Computed values

compound; case; functional; result
trigonal lithium niobate; Fe_Li; DFT-HSE06; "nearest-neighbour distance d_NN of Fe (neighbour: O), charge +7 1.79 Å; iron displacement from the lattice site in the +7 charge state 0.34 Å; nearest-neighbour distance d_NN of Fe (neighbour: O), charge +5 1.83 Å; iron displacement from the lattice site in the +5 charge state 0.25 Å; nearest-neighbour distance d_NN of Fe (neighbour: O), charge +4 1.83 Å; iron displacement from the lattice site in the +4 charge state 0.23 Å"
B-niobium pentoxide; Fe_i; DD-RSH-CAM; "nearest-neighbour distance d_NN of Fe (neighbour: O), charge +6 1.91 Å; nearest-neighbour distance d_NN of Fe (neighbour: O), charge +3 1.93 Å; nearest-neighbour distance d_NN of Fe (neighbour: O), charge +2 1.97 Å; nearest-neighbour distance d_NN of Fe (neighbour: O), charge +1 1.95 Å; nearest-neighbour distance d_NN of Fe (neighbour: O), charge 0 1.95 Å"